{"formula": "MoO2(acac)2 adsorbed on Mo(110) precovered with 4.6 O per nm²", "case": "1.75 nm² cell, acac: acetylacetonate", "xc": "rev-vdW-DF2", "shortest adsorbate-surface Mo-Mo bond length [Å]": 2.59, "shortest C–Mo bond length between adsorbate and surface [Å]": 2.26, "shortest H–Mo bond length between adsorbate and surface [Å]": 2.16, "shortest O–Mo bond length between adsorbate and surface [Å]": 2.03, "longest C–C bond in the adsorbed species [Å]": 1.53, "longest intra-adsorbate Mo-O bond length [Å]": 2.17}
{"formula": "MoI4 adsorbed on Si-terminated Mo3Si(110) precovered with 17.7 Mo per nm²", "case": "1.35 nm² cell", "xc": "rev-vdW-DF2", "remark": "an adsorbed state may be short-lived; it may split as it lands", "shortest adsorbate-surface Mo-Mo bond length [Å]": 2.21, "shortest I–Mo bond length between adsorbate and surface [Å]": 2.78, "longest intra-adsorbate Mo-I bond length [Å]": 3.05}